| formula | space group | method | result | measured |
|---|---|---|---|---|
| MnCoSb | Fm-3m | DFT (r2SCAN) | magnetization 0.86 T; spin polarisation at the Fermi level 38 % | saturation moment per atom 1.27 μB (Fm-3m superstructure of C1b, stoichiometric bulk sample) |
| Li2MgUS4 | P2/m | DFT (r2SCAN) | magnetization 0.15 T | - |
| Y2Te | Pnma | r2SCAN+rVV10 | magnetization 0.031 T; spin polarisation at the Fermi level 22 % | - |
| Na3PaNp3S8 | R-3m | DFT (r2SCAN) | magnetization 0.39 T | - |
| C12H18MnO14S2 | P-1 | r2SCAN+U+rVV10 | magnetization 0.13 T | - |
| La4MgGa | Pm | DFT (r2SCAN) | magnetization 0.041 T; spin polarisation at the Fermi level 0.0 % | - |
| CaAg2PuS4 | I-4m2 | DFT (r2SCAN) | magnetization 0.28 T; spin polarisation at the Fermi level 73 % | - |
| Sc5RhIn4 | P4/mmm | DFT (r2SCAN) | magnetization 0.026 T; spin polarisation at the Fermi level 10 % | - |
| AgHg2TcF6 | P2/m | DFT (r2SCAN) | magnetization 0.18 T; spin polarisation at the Fermi level 66 % | - |
| CrFePt2 | I-4m2 | DFT (r2SCAN) | magnetization 0.044 T; spin polarisation at the Fermi level -59 % | - |
| Cs3SrPu2O9 | Cm | r2SCAN+U | magnetization 0.043 T | - |
| KZnCrTe3 | P21/m | r2SCAN+rVV10 | magnetization 0.20 T | - |
| Co2OF3 | Imma | r2SCAN+U | magnetization 0.18 T | - |
| Ba4CdRu3O12 | C2/m | DFT (r2SCAN) | magnetization 0.080 T | - |
| NaYb2TaO6 | Pmn21 | DFT (r2SCAN) | magnetization 0.17 T | - |
| CuH8C10O4F6 | P-1 | r2SCAN+rVV10 | magnetization 0.040 T | - |
| Pu2Br8F | C2/m | r2SCAN+rVV10 | magnetization 0.21 T; spin polarisation at the Fermi level 100 % | - |
| Ti2Se3 | R-3 | DFT (r2SCAN) | magnetization 0.092 T; spin polarisation at the Fermi level 7 % | - |
| VNiPt2 | P4/mmm | DFT (r2SCAN) | magnetization 0.25 T; spin polarisation at the Fermi level 90 % | - |
| MnRh5Ir2 | I4/mmm | DFT (r2SCAN) | magnetization 0.32 T; spin polarisation at the Fermi level 17 % | - |
| C19H14ClCuN3O | P-1 | r2SCAN+rVV10 | magnetization 0.029 T | - |
| MgV3Ru4 | P4/mmm | DFT (r2SCAN) | magnetization 0.076 T; spin polarisation at the Fermi level 22 % | - |
| CrSnO4 | P21/c | r2SCAN+U | magnetization 0.36 T | - |
| NiU2O6 | P321 | r2SCAN+U | magnetization 0.065 T | - |
| TlCuScF6 | C2 | r2SCAN+U | magnetization 0.076 T | - |
| CePa2Pu3N6 | C2/m | DFT (r2SCAN) | magnetization 0.96 T; spin polarisation at the Fermi level -28 % | - |
| HgVSbI6 | P312 | r2SCAN+U+rVV10 | magnetization 0.089 T; spin polarisation at the Fermi level -19 % | - |
| NiRuAs4 | P2/m | DFT (r2SCAN) | magnetization 0.045 T; spin polarisation at the Fermi level 42 % | - |
| BaMn3(BO3)4 | R32 | r2SCAN+U | magnetization 0.61 T; spin polarisation at the Fermi level 100 % | - |
| LiPuHfS4 | Imma | DFT (r2SCAN) | magnetization 0.35 T | - |
| CaUBr6 | C2/c | r2SCAN+rVV10 | magnetization 0.082 T | - |
| RbCuInCl6 | C2 | r2SCAN+rVV10 | magnetization 0.045 T | - |